First-principles data

| compound | symmetry | system | theory | remark | effective mass of electrons [m0] | measured |
|---|---|---|---|---|---|---|
| PdSe2Br6 | P-1 | - | rSCAN | - | 1.40 | - |
| 87R-SiC | R3m | +2.4% biaxial strain in the (0001) plane | GFN1-xTB (tight binding) | - | 0.63 | unstrained SiC (α, wurtzite, P63mc): electron mass = 0.6 m_e |
| At2 Zn1 | I-42d, No. 122 | - | HISS | - | 0.21 | - |
| As3 N5 | C2/c, No. 15 | pressurized to 20 GPa | DFT-PBEsol | - | 0.28 | - |
| Ag3 Br1 Se3 Te1 | R3m, No. 160 | - | DFT-PBEsol | - | 0.15 | - |
| Ba1 F1 Ga1 O4 Pb2 | I4/mcm, No. 140 | - | DFT (r2SCAN) | - | 0.33 | - |
| Ba1 Pb2 Te3 | P-3m1, No. 164 | biaxial ε∥ = +1%, (0001) plane | DFT (r2SCAN) | - | 0.21 | - |
| Al5 Sb3 Se3 | Pmm2, No. 25 | uniaxially strained by +2.4% along [010], zero transverse strain | DFT (r2SCAN) | - | 0.23 | - |
| B2 C1 Se1 | I-42d, No. 122 | in the unit cell of B2CS | hybrid DFT (HSE06) | - | 0.30 | - |
| C10H4Br2N4S4 | P21/c | at 3 GPa | HSE06+D3(BJ) | - | 1.37 | - |
| C10H2F2O2S2 | C2/c, No. 15 | - | DFT (LDA) | - | 4.19 | - |
| C16H8S3 | P2_12_12_1, No. 19 | - | r2SCAN+D3(BJ) | doubtful | 3.95 | - |
| Cd2 Pb1 S3 | P3m1, No. 156 | - | N12 | doubtful | 0.85 | - |
| SiP2O7 | P63/m | -1% biaxial strain in the (0001) plane | WC | - | 0.68 | - |
| As1 Ga1 In1 P1 | Pmm2, No. 25 | biaxial ε∥ = -0.8%, (001) plane | DFT (r2SCAN) | - | 0.06 | - |
| F3 P1 Se1 | Pmn2_1, No. 31 | pressurized to 8 GPa | rev-vdW-DF2 | - | 0.60 | - |
| KAuCdS2 | P2/c | +1% uniaxial strain along [100], other dimensions held | DFT-PBEsol | - | 0.41 | - |
| As5 Ga1 Se6 Te3 | P3m1, No. 156 | - | r2SCAN+D3(BJ) | doubtful: the gap is so narrow that the bands may be inverted | 0.30 | - |
| orthorhombic Ta3N5 | - | shear strain of +2.25% between the [001] and [010] directions | DFT (r2SCAN) | - | 0.45 | - |
| C1 F2 Sc2 | R-3m, No. 166 | shear strain of +1.5% between the [11-20] and [0001] directions | r2SCAN+D3(BJ) | doubtful | 0.68 | - |
| Al4InP2Sb3 | Imm2 | +1.5% uniaxial strain along [001], other dimensions held | DFT-PBEsol | - | 0.13 | - |
| Sn2MgO3 | Pmn21 | - | SCAN | - | 0.41 | - |
| Cd2 Ge3 O8 | C2/m, No. 12 | - | OFR2 | - | 0.23 | - |
| C13H10N4O5 | C2, No. 5 | biaxially strained by +3% in the (010) plane, cell otherwise fixed | r2SCAN+D3(BJ) | - | 4.27 | - |
| Nb1 O5 Ta1 | Pm, No. 6 | biaxial ε∥ = +1.6%, (001) plane | DFT (LDA) | doubtful | 0.40 | - |
| Al6 Si5 | R-3c, No. 167 | uniaxial strain ε = +2% along [0001] | DFT (r2SCAN) | - | 0.24 | - |
| brookite TiO2 | - | biaxial ε∥ = -0.75%, (001) plane | DFT-PBEsol | - | 1.30 | unstrained TiO2 (anatase, I41/amd): electron mass = 1 m_e (approximate) |
| C6H2B2Cl2O4 | P-1, No. 2 | pressurized to 2 GPa | HSE06+D3 | - | 1.55 | - |
| C8H6I4 | P-1 | at 6 GPa | HSE06+D3(BJ) | - | 1.58 | - |
| Mg3 Pb3 S2 Se4 | Cm, No. 8 | - | DFT-PBEsol | - | 0.56 | - |
| Cl3 Pb1 Rb1 | R-3c, No. 167 | in the unit cell of RbPbBr3 | hybrid DFT (HSE06) | - | 0.50 | - |
| Cl6 Ga1 Sb1 | R-3, No. 148 | - | GLLB-SC | - | 0.78 | - |